Simulation summary

hexagonal CaPt₃B in P6̄m2 by mBEEF → D(E) averaged from about 0.4 eV below to about 0.4 eV above EF 0.205 states/eV per atom
Ti2InN in R3m, (11-20) surface, 9.1 Å film by HSE06 → calculated E_gap 0.00 eV [observed: bulk Ti2InN (Cr2AlC type, P63/mmc): band gap 0 eV (a metal, no gap)]
tetragonal Nb₅Al₃ (101) in I4/mcm, film thickness 9.1 Å by HSE06 → calculated E_gap 0.00 eV
trigonal Ti₂AgCu₃ in P3m1 by EAM (force field) → arithmetic mean of the Voigt and Reuss shear moduli 32.57 GPa, aggregate Young's modulus Y (VRH) 88.62 GPa, C11 144.4 GPa, C12 97.58 GPa, C13 70.08 GPa, C33 190.5 GPa
monoclinic In₅P₃As₂ in C2/m, substitutional Ge on the P site (Ge_P) (site 2 of 2), 1-in-9 replacement by LDA → D(E) averaged from about 0.4 eV below to about 0.4 eV above EF 0.481 states/eV per atom
cubic CdSe in Fm3̄m, substitutional Au on the Cd site (Au_Cd), 1-in-16 replacement by vdW-DF (remark: doubtful: it includes the strain energy of another functional's geometry) → energy of substitution 1.62 eV
orthorhombic In₂AlAs₃ in Cmc2₁ by PBEsol → E_form -0.26 eV atom⁻¹
NbCr2Se6 in C2/m, sheet, 2 layers by HSE06 → magnetic moment 0.61 μB/atom
tetragonal Sc₃Pd₁₂Al in P4/mmm, neutral B interstitial (Bᵢ), calculated in a cell of 32 atoms by PBEsol → D(E) averaged from about 0.4 eV below to about 0.4 eV above EF 0.486 states/eV per atom
Pb2CdTe3 in Immm by PBEsol → V/N 31.2 Å³/atom
VNICl₃, two-dimensional structure by PBEsol+U → VBM depth below vacuum 6.64 eV
orthorhombic NbMo₄ in Fmmm by LDA → D(E) averaged from about 0.2 eV below to about 0.2 eV above EF 0.565 states/eV per atom
tetragonal Sc₂HfGa in P4/mmm by WC → D(E) averaged from about 0.2 eV below to about 0.2 eV above EF 0.961 states/eV per atom
monoclinic FeCr₂Se₄ (110) in C2/m, film thickness 13.6 Å by r²SCAN → work function φ 5.02 eV
orthorhombic CaAg₂GeS₄ in I222 by PBEsol → arithmetic mean of the Voigt and Reuss shear moduli 12.23 GPa, aggregate Young's modulus Y (VRH) 33.87 GPa, ν_VRH 0.384, polycrystalline P-wave velocity 3.792 km s⁻¹, transverse wave speed cT in a polycrystalline solid 1.645 km s⁻¹, θD from the mean sound velocity 200.6 K
LiSb3O8 in P21/c, neutral O vacancy (site 1 of 4), 48-atom cell by HISS → calculated maximum gap around the Fermi energy 3.085 eV, calculated energy of the lowest unoccupied state relative to the highest occupied state 3.085 eV
delafossite LaCuO2 in R-3m, Se substituting for Cu, 1 in 8 by PBEsol (remark: doubtful: the result may have an error that comes from the set-up or the analysis) → maximum spin magnetic moment on a single atom 0.230 μ_B
hexagonal Co₃PtNi₃ (0001) in P6₃/m, film thickness 6.1 Å by HSEsol → calculated E_gap 0.00 eV
monoclinic CdHg₂S₂Se in C2, neutral Hg self-interstitial (Hgᵢ), calculated in a cell of 24 atoms by r²SCAN+D3(BJ) → calculated maximum gap around the Fermi energy 0.631 eV, calculated energy of the lowest unoccupied state relative to the highest occupied state 0.631 eV
hexagonal Pb₆SeS₅ in P6̄2m by r²SCAN (remark: doubtful: the gap is so narrow that the bands may be inverted) → reciprocal of the direction-averaged inverse hole effective mass 0.082 m_e
BaZn2Sb2 in P-3m1 by r²SCAN+SOC → D(E) averaged from about 0.2 eV below to about 0.2 eV above EF 0.031 states/eV per atom
Y₄Ru₃Ni, (100) slab, parent-cubic {110} orientation, thickness of about 7 Å, with replacement of the outermost nickel by platinum by PBEsol → D(E) averaged from about 0.2 eV below to about 0.2 eV above EF 1.008 states/eV per atom
orthorhombic Cd₃HgO₄ (010) in Pmn2₁, film thickness 12.7 Å by PBEsol → CBM depth below vacuum 5.77 eV
monoclinic KHfO₃ in C2/m by r²SCAN → lattice parameter a 11.01 Å, b lattice parameter 4.124 Å, c-axis length 7.201 Å